tetragonal KAuS2 [P4/mbm] was studied in r2SCAN + SOC, where its spin-splitting energy ΔE (VB) equals 0.00 meV, its spin-splitting parameter α of the valence band equals 0.00 eV Å, its spin splitting of the conduction band equals 0.00 meV and its conduction band spin splitting parameter α_c equals 0.00 eV Å.
Within DFT (r2SCAN), La2ScPd2 [P4/mbm] is found to have an atomic volume of 25.2 A^3/atom.
Within DFT (r2SCAN), Y3Fe2Ge3 [Cmcm] is found to have a mean atoms-in-molecules (AIM) charge on Y of 1.57 e, a mean atoms-in-molecules (AIM) charge on Fe of -0.20 e and a mean atoms-in-molecules (AIM) charge on Ge of -1.44 e.
Within DFT (r2SCAN), tetragonal VNi9In2 [P4/mmm] is found to have a Drude plasma frequency of 2.45 eV, a v_F,rms of 2.26 ×10⁵ m/s, a figure of merit ρ_0λ of 22.5 ×10⁻¹⁶ Ω m², a minimum plasma energy ħω_p of 2.10 eV, a largest principal plasma frequency of 2.61 eV and a resistivity × MFP along the best axis of 20.7 ×10⁻¹⁶ Ω m².